Simulation summary

Crystal	Space group	Case	Theory	Result	lab value
B2 ruthenium monosilicide	-	Pd_Ru, 6.25% Pd-doped	GGA-PBEsol	electronic density of states near the Fermi level (within about 0.4 eV) 0.267 states/eV per atom	-
orthorhombic ScGdSi2	Amm2, no. 38	(010) surface plane, film 12.5 angstroms in thickness	GGA-PBE	work function φ 3.60 eV	-
orthorhombic perovskite calcium ruthenium trioxide	-	(100) surface plane, film 11.1 angstroms in thickness	GGA-PBEsol	surface energy σ 1.39 J m-2	-
SiO2	C2221	(110) surface, 13.0 Å film	PBE0@PBE	ionization potential (IP) 8.09 eV	SiO2 (amorphous): ionisation energy = 9.4 eV